Calculations on NiMnNp2S5 (Cmc21, orthorhombic) with r²SCAN yield a main component Vzz of the EFG tensor at Ni of 5.92 ×10²¹ V/m², an asymmetry parameter of the electric field gradient at Ni of 0.09, an absolute value of the nuclear quadrupole coupling constant of nickel of 23.2 MHz, a highest NQR transition frequency for Ni of 11.6 MHz, a main component Vzz of the EFG tensor at Mn of -2.26 ×10²¹ V/m² and an asymmetry parameter of the electric field gradient at Mn of 0.58. Calculations on Sr2PtGa3 (P-6m2, hexagonal) with r²SCAN yield a main component Vzz of the EFG tensor at Pt of 15.9 ×10²¹ V/m² and an asymmetry parameter of the electric field gradient at Pt of 0.00. With r2SCAN+SOC, we obtain for Fe5Ni2Ir (I4/mmm) an anisotropy constant K of 3.56 MJ/m³, a magneto-crystalline anisotropy energy E_MCA of 0.31 meV per magnetic atom, a magnetic anisotropy field HK of 4.3 T, a magnetic hardness parameter of 1.03 and an upper bound on (BH)_max of 844 kJ/m³. Calculations on La8Rh5Au (I-4) with r²SCAN yield a main component Vzz of the EFG tensor at Au of -26.4 ×10²¹ V/m², an asymmetry parameter of the electric field gradient at Au of 0.00, an absolute value of the nuclear quadrupole coupling constant of gold of 350 MHz and a highest NQR transition frequency for Au of 175 MHz. Calculations on a Si atom occupying a vanadium lattice site (Si_V) in aluminum vanadate (AlVO4) (C2/m, monoclinic) (growth conditions most conducive to defect formation) with r2SCAN with HSE06 band edges (remark: further charges may be stable) yield a defect formation energy of the 0 charge state for EF at the valence band edge of 2.81 eV and a defect formation energy of the -1 charge state for EF at the valence band edge of 4.36 eV. With HSE06, we obtain for Cu on Si's site in zinc-blende GeSi (F-43m) a (1-/0) acceptor level above the valence band of 0.35 eV, a (1-/0) acceptor level below the conduction band of 0.75 eV, a (2-/1-) double acceptor level above the valence band of 0.80 eV and a (2-/1-) double acceptor level below the conduction band of 0.29 eV. With r2SCAN+rVV10, we obtain for the 197Au Mössbauer spectrum of K2AuSb (Cmcm, orthorhombic) an Au quadrupole splitting of -5.06 mm/s, a main component Vzz of the EFG tensor at Au of -47.7 ×10²¹ V/m² and an asymmetry parameter of the electric field gradient at Au of 0.06. With r2SCAN+rVV10, we obtain for 1L-MoSeTe/1L-BiClTe an interface dipole potential step of -0.035 eV. Calculations on negative charge carriers (e⁻) in Rh2Se3 (Pbcn, orthorhombic) with r2SCAN+SOC (remark: The undoped crystal's own electrons and holes change the coefficient by 10 μV/K or more up to 10²⁰ per cm³ at 300 K, up to 10²¹ at 600 K and up to 10²¹ at 900 K, and the second set's often at heavier doping and lower temperature too. Those values hang on the overlap, and on giving electrons and holes the same relaxation time. r2SCAN can close a real gap) yield a thermoelectric power (TEP) at 900 K with doping of 1e+18 per cubic centimetre of -6 μV/K and a thermoelectric power (TEP) at 900 K with doping of 1e+19 per cubic centimetre of -7 μV/K. Calculations on NbNiAu (C2/m, monoclinic) with r²SCAN yield a main component Vzz of the EFG tensor at Au of 3.55 ×10²¹ V/m², an asymmetry parameter of the electric field gradient at Au of 0.63, an absolute value of the nuclear quadrupole coupling constant of gold of 47.0 MHz and a highest NQR transition frequency for Au of 25.0 MHz. With r²SCAN, we obtain for Ba2CaPt2 (Immm) a main component Vzz of the EFG tensor at Pt of -17.4 ×10²¹ V/m² and an asymmetry parameter of the electric field gradient at Pt of 0.49. Calculations on MgCoIrGa (F-43m) with r²SCAN yield a TN of 526 K and a highest magnon speed of 210 km s⁻¹. With r²SCAN, we obtain for Ca2CuIrO6 (P-1) a TN of 75 K, a TMF of 114 K, a magnon energy bandwidth of 62 meV and a lowest magnon velocity of 6.5 km s⁻¹. Calculations on Gd on La's site in La2CuGaSe5 (Cmc21) (site 4a at 0 0.12 0, in the growth that favours it most) with r2SCAN+rVV10 with HSE06 band edges yield a formation energy with the Fermi level at midgap of 0.25 eV. Calculations on RhPtAu2Bi6 (P21/c, monoclinic) with r2SCAN+rVV10 yield an absolute value of the nuclear quadrupole coupling constant of gold of 89.8 MHz and a highest NQR transition frequency for Au of 49.9 MHz. With r²SCAN, we obtain for CsCa(CO3)F (P-62m, hexagonal) (temp. 300 K) a κL along c of 2.6 W m-1 K-1. With r2SCAN+rVV10, we obtain for PuNI (P4/nmm, tetragonal) an absolute value of the nuclear quadrupole coupling constant of iodine of 19.9 MHz and a highest NQR transition frequency for I of 5.94 MHz. With r²SCAN, we obtain for the 193Ir Mössbauer spectrum of BaIrPdGe2 (I-4m2, tetragonal) an Ir quadrupole splitting of 0.01 mm/s. Calculations on Sc2PtAg (P4/mmm) with r²SCAN yield a main component Vzz of the EFG tensor at Pt of 6.25 ×10²¹ V/m² and an asymmetry parameter of the electric field gradient at Pt of 0.00. With r²SCAN, we obtain for Rb2AuBrF8 (Immm, orthorhombic) an absolute value of the nuclear quadrupole coupling constant of gold of 246 MHz and a highest NQR transition frequency for Au of 124 MHz. Calculations on FePd5As (P4/mmm, tetragonal) with r2SCAN+SOC yield an anisotropy constant K of -0.22 MJ/m³ and a magneto-crystalline anisotropy energy E_MCA of -0.14 meV per magnetic atom. Calculations on a Ti-on-Sr antisite (Ti_Sr) in strontium titanate (SrTiO3) (Imma, orthorhombic) with r2SCAN with HSE06 band edges (remark: further charges may be stable; By its imaginary polar vibration the perfect crystal would distort at 0 K, and these numbers are for the undistorted form) yield a classical barrier for nonradiative hole capture in charge state +1 of 1.10 eV. Calculations on HgB12H12 (C2/c, monoclinic) with r²SCAN yield a main component Vzz of the EFG tensor at Hg of 44.7 ×10²¹ V/m², an asymmetry parameter of the electric field gradient at Hg of 0.07, an absolute value of the nuclear quadrupole coupling constant of mercury of 418 MHz and a highest NQR transition frequency for Hg of 209 MHz. With r²SCAN, we obtain for VCr2Fe (F-43m, cubic) a Curie-Weiss temperature θCW of -3830 K. Calculations on negative charge carriers (e⁻) in potassium hexachlorostannate (K2SnCl6) (P21/c, monoclinic) with HSE06+SOC yield a thermoelectric power (TEP) at 300 K with doping of 1e+21 per cubic centimetre of -21 μV/K. Calculations on phosphenic fluoride (PO2F) (P212121, orthorhombic) with r2SCAN+rVV10 yield an rms vibrational amplitude of phosphorus along a single axis at T = 0 K of 0.047 Å, an rms vibrational amplitude of oxygen along a single axis at T = 0 K of 0.068 Å and an rms vibrational amplitude of fluorine along a single axis at T = 0 K of 0.068 Å. Calculations on negative charge carriers (e⁻) in TiP-type hafnium phosphide with r2SCAN+SOC (remark: The undoped crystal's own electrons and holes change the coefficient by 10 μV/K or more up to 10²¹ per cm³ at 300 K, up to 10²¹ at 600 K and up to 10²¹ at 900 K, and the second set's often at heavier doping and lower temperature too. Those values hang on the overlap, and on giving electrons and holes the same relaxation time. r2SCAN can close a real gap) yield a largest ratio of power factor to scattering time at 300 K of 4.6 ×10¹⁰ W/(m K² s). Calculations on a film of Zr(0001) on BP(111)B with r2SCAN+rVV10 yield a minimum interfacial distance of 2.09 Å and an interfacial dipole energy of 0.08 eV. With DD-RSH-CAM, we obtain for a vacancy on the S sublattice (V_S) in Ca2Sb2S5 (P21/c, monoclinic) (on the 4e position, fractional coordinates 0.5, 0.01, 0.65) (remark: further charges may be stable) a (0/2+) transition level above the valence band of 0.92 eV and a (0/2+) transition level below the conduction band of 1.47 eV. With HSE06+SOC, we obtain for ScInSe2 (R-3m, rhombohedral) a carrier concentration n = p in the undoped material at 300 K of 2.4e+15 cm⁻³. Calculations on MgTi2MnIr2Ga2 (P-4m2) with r2SCAN+SOC yield an anisotropy constant K of -0.12 MJ/m³ and a magneto-crystalline anisotropy energy E_MCA of -0.086 meV per magnetic atom. Calculations on Pd4AuAl (C2/m, monoclinic) with r²SCAN yield a main component Vzz of the EFG tensor at Au of -6.18 ×10²¹ V/m², an asymmetry parameter of the electric field gradient at Au of 0.74, an absolute value of the nuclear quadrupole coupling constant of gold of 81.7 MHz and a highest NQR transition frequency for Au of 44.5 MHz.